## In₂AlP₃ [Cmc2₁, No. 36]
PET-OMat-S (machine-learned potential) results
cell volume per atom: 24.4 Å3/atom